Computed values

Compound; Symmetry; System; Functional; Remark; Result
PtIn6; P4/mmm; Co substituting for Pt, 1 in 4; DFT (r2SCAN); -; average DOS within approximately ±0.4 eV of the Fermi level 0.480 states/eV per atom
ZrTiSe4; P2/m; point defect Na_Ti, 12.5% Na-doped; r2SCAN+rVV10; -; "cell parameter a 6.061 Å; unit-cell edge length b 3.703 Å; unit-cell parameter c 6.383 Å; average distance from the dopant site to its 6 nearest neighbors 2.834 Å; per-atom volume change ΔV/V_0 0.167 %"
Th4PNAs2O2; Pm; -; r2SCANh; doubtful: it includes the strain energy of another functional's geometry; formation energy referenced to the P2/m phases of Th2NAsO and Th2PAsO 65.23 meV per atom
Nb2VAu2; I4/mmm; Ti substituting for V, 1 in 5; DFT (LDA); -; average DOS within approximately ±0.4 eV of the Fermi level 0.763 states/eV per atom
(110) Pd8Ag surface; I4/mmm; 11.7 Å thick film; OFR2; -; calculated band-gap energy 0.00 eV
Cd4Al6O12Te; I-43m; Pb substituting for Al, 1 in 12; hybrid DFT (HSE06); -; "calculated widest band gap in the vicinity of the Fermi level 1.645 eV; calculated E_gap (HOMO-LUMO) 0.994 eV; cell spin magnetic moment 1 μB; largest atomic spin magnetic moment 0.150 μB"
YAu2In; P63/mmc; -; SOGGA; doubtful: it includes the strain energy of another functional's geometry; formation energy per atom -0.70 eV atom⁻¹
Pt2CuAl; P4/mmm; point defect Sb_Al, 1/8 substitution; hybrid DFT (HSE06); -; average DOS within approximately ±0.4 eV of the Fermi level 0.186 states/eV per atom
(100) Lu2Cu2In surface; P4/mbm; 3.6 Å thick film; DFT (r2SCAN); -; γ_surf 1.45 J/m2
(110) Ti5WCo4 surface; P4/mmm; 8.5 Å thick film; hybrid DFT (HSE06); doubtful: it includes the strain energy of another functional's geometry; γ_surf 2.09 J/m2
BaSr3Cu4O8; Cm; -; MACE-MPA-0 (machine-learned potential); -; "Voigt–Reuss–Hill shear modulus 37.82 GPa; isotropic Young's modulus in the Voigt–Reuss–Hill (VRH) scheme 98.51 GPa; Γ-point frequency of the computational cell's topmost phonon branch 545.7 cm⁻¹; formation energy referenced to the Cmcm phases of SrCuO2 and BaCuO2 12.41 meV per atom; ν (Hill average) 0.302; v_L (polycrystal) 5.029 km s⁻¹"
(110) Fr3FeF6 surface; Fm-3m; 10.1 Å thick film; r2SCAN+rVV10; -; valence band maximum below the vacuum level 5.51 eV
Sr2SnO4; P42/ncm; point defect As_O (site 3 of 3), 1/16 substitution; DFT (r2SCAN); -; "cell parameter a 5.846 Å; unit-cell parameter c 12.91 Å; ⟨d_NN⟩ at the dopant site 2.543 Å; per-atom volume change ΔV/V_0 5.290 %"
NbSe2Cl2; P-1; point defect W_Nb, 1/6 substitution; DFT (LDA); doubtful: the moment doesn't fit the electron count, so bands are partly filled on this k-mesh; "cell spin magnetic moment 0.700 μB; largest atomic spin magnetic moment 0.164 μB"
(100) VPd surface; Pnma; 9.2 Å thick film; hybrid DFT (HSE06); -; "average DOS within approximately ±0.2 eV of the Fermi level 0.404 states/eV per atom; spin polarization around the Fermi energy -27.52 %; largest atomic spin magnetic moment 2.573 μB"
Ag2V3S6Se; P-62m; -; hybrid DFT (HSE06); -; calculated band-gap energy 0.00 eV
(010) InGa3PSb3 surface; P1; 8.5 Å thick film; hybrid DFT (HSE06); -; calculated minimum direct energy gap 1.642 eV
CdSnAsSb; Cm; -; DFT (r2SCAN); -; "cell parameter a 7.752 Å; unit-cell edge length b 4.475 Å; unit-cell parameter c 7.746 Å; ρ 5.608 g/cc; average nearest-neighbor distance ⟨d_NN⟩ 2.662 Å; mean interatomic distance between tin and its 4 nearest neighbouring atoms 2.801 Å"
(001) Mg5ZnGa6 surface; Immm; 6.3 Å thick film; hybrid DFT (HSE06); -; work function 3.82 eV
(101) SrMnSb2 surface; P4/nmm; 8.1 Å thick film; DFT (r2SCAN); not the ground state; "average DOS within approximately ±0.2 eV of the Fermi level 0.344 states/eV per atom; spin polarization around the Fermi energy 56.95 %; largest atomic spin magnetic moment 3.429 μB"
Rb4K4Ag4As3P; Cm; -; DFT (PBEsol); -; formation energy per atom -0.35 eV atom⁻¹
CaCo2Ga3; Cmcm; point defect Li_Ga (9-fold site), 1/12 substitution; DFT (r2SCAN); -; "cell parameter a 9.675 Å; unit-cell edge length b 7.616 Å; unit-cell parameter c 5.194 Å; average distance from the dopant site to its 9 nearest neighbors 2.560 Å; per-atom volume change ΔV/V_0 -0.520 %"
(001) NiCuAl surface; Cmcm; 5.7 Å thick film; DFT (LDA); doubtful: it includes the strain energy of another functional's geometry; γ_surf 2.23 J/m2
InGaSe2; Pmm2; Ge substituting for Ga (site 2 of 2), 1 in 8; DFT (LDA); doubtful: it includes the strain energy of another functional's geometry; ΔE_sub 1.46 eV